DFT results

According to PBEsol, Cu6HfZr2As6 in P-31m has a volume of 16.7 Å³/atom.